## amorphous GaZnO_x (Ga/Zn = 5/1), Ga atom (neighbours O at 1.85, 1.88, 1.98 and 2.16 Å; H at 1.62 Å; nearest metal Ga at 2.83 Å; 1.62 Å from the defect) at an O vacancy holding one H (charge 0; as H on metal; the missing O was bonded to 3 Ga and 1 Zn; nearest metals Ga at 1.6 Å, Ga at 1.9 Å, Ga at 2.0 Å, Zn at 2.6 Å and Ga at 3.5 Å)
HSE06 on r2SCAN geometries results
remark: a learned potential made the glass; this form is never the stable one in HSE06
integrated s spin density within the atom's PAW sphere: 0.022 electrons
on-site p spin magnetisation within the PAW radius: 0.030 electrons
l = 2 spin population in the atom's PAW augmentation sphere: 0.005 electrons

## adlayer of dmbd on Al/Ru-terminated RuAl(110), 1.77 nm² cell, dmbd: 2,3-dimethylbutadiene
rev-vdW-DF2 results
remark: not checked against measurements; at best metastable in rev-vdW-DF2; a forced packing, past saturation
integral adsorption energy per adsorbate at 4.5 nm⁻² (negative if bound): -0.23 eV

## AlAs (space group F-43m), in biaxial tension in (111), equal strains in the plane, free along its normal
r2SCAN results
remark: not checked against measurements
biaxial σ_ideal (true stress, first peak): 14.6 GPa
nominal equibiaxial strain at the stress maximum: 20 %
theoretical strength as a fraction of the biaxial elastic modulus: 0.084

## the reaction Si3H8* → SiH3SiH2* + SiH3* on Si-terminated PtSi(011) (axes b < a < c) precovered with 3.8 CH3 per nm², 1.58 nm² cell
RPBE//rev-vdW-DF2 results
remark: not checked against measurements
energy of reaction with all species adsorbed separately: -1.22 eV

## amorphous oxide with a metal composition of In:Ga:Zn = 5:1:3, O atom (neighbours Zn at 1.98 Å (which has 4 O), In at 2.19 Å (5 O), In at 2.30 Å (4 O), In at 2.34 Å (6 O); 3.65 Å from the defect) at an O vacancy (charge 0; the missing O was bonded to 2 In and 2 Zn; nearest metals Zn at 1.5 Å, In at 1.9 Å, In at 2.0 Å, Zn at 2.9 Å and Zn at 3.5 Å)
LAK with a full core hole on r2SCAN geometries results
remark: such values missed their lab check; a learned potential made the glass; the structure isn't a minimum in HSE06
O K-edge NEXAFS onset shift referenced to the same atom without the defect: -0.22 eV
defect-induced shift of the same atom's O K-edge absorption centroid: 0.07 eV

## free-standing Hf0.5Zr0.5O2 slab (parent phase: polar orthorhombic Pca21, orientation: (100), cation layers: 6), polar axis c, Hf and Zr in alternate planes, 1×2 cell, bare, doped with 1 N for O and 1 F for O per 51 Å² cell, dopants in the middle layers
LDA on r2SCAN+rVV10 geometries results
remark: not checked against measurements; the doped film is only metastable; its sign can depend on which middle layer the dopants took
change in vacuum level difference upon doping (initially higher-E_vac face minus initially lower-E_vac face): -0.39 eV

## Zn-site W with added H close to the a-HfO2/a-InGaZn4O7 interface, d_int = 2.7 Å (in a-InGaZn4O7, from interface #1)
HSE06 results
remark: one site in one model; its depth differs with its charge; this method missed its lab check
isotropic 183W hyperfine parameter at the most spin-polarized atom in charge state +4: 26.7 MHz

## cubic SrTiO3 (Pm-3m) with Ge on 12.5% of the Ti sites (2.1×10²¹ cm⁻³), periodic array of neutral dopants, at the undoped r2SCAN lattice, no spin-orbit coupling
HSE06 on r2SCAN geometries results
remark: not checked against measurements
ΔEC on doping, lowest sublevel of the split edge: -29.518 eV
spectral weight of the lowest level formed by splitting of the conduction band edge Ec: 8 %
doping-induced shift of the second-lowest level of the split conduction band edge: 0.066 eV
unfolded spectral weight of the second-lowest component of the split conduction band minimum: 68 %
ΔE on doping (3rd-lowest sublevel of the split CB edge): 0.507 eV
share of spectral weight in the third-lowest sublevel of the split CBM: 22 %

## zircon-type ZrSiO4, Va_O–N_O, defect charge of +3
r2SCAN results
Bader charge of one O atom 3.8 Å from the defect center: -1.48 e
mean QTAIM charge q(O) of 2 atoms 4.0 Å from the centre of the defect: -1.46 e
Bader charge of one O atom 5.3 Å from the defect center: -1.61 e

## reaction Al(Me-amd)Cl* → Al(Me-amd)* + Cl* on Al-terminated NiAl(100), Me-amd: N,N'-dimethylacetamidinate
rev-vdW-DF2 results
remark: this method puts whole depositions too far uphill
energy of reaction with all species adsorbed separately: 0.02 eV

## monoclinic HfO2 (space group P2_1/c), N_i–Zr_Hf, charge +3, atom: N with 3 O at 1.40 to 1.44 Å, 1 Zr at 2.36 Å and 2 Hf at 2.82 to 2.85 Å, part of the defect
r2SCAN ΔSCF results
remark: such values missed their lab check
N 1s core-level shift with respect to N_O in the -1 charge state: 9.64 eV
N 1s BE shift due to initial-state effects, relative to the N-on-O defect at q = -1: 8.94 eV
N 1s XPS shift due to final-state effects (referenced to nitrogen substituting for oxygen in the -1 charge state): 0.70 eV

## the reaction 1/2 [RhCl(CO)2]2(g) + 1/12 B2H6(g) → Rh(s) + 1/6 BCl3(g) + 2 CO(g) + 1/2 HCl(g)
ωB97M-V with measured sublimation enthalpies results
remark: this method missed its lab check
reaction enthalpy at 298 K: 0.32 eV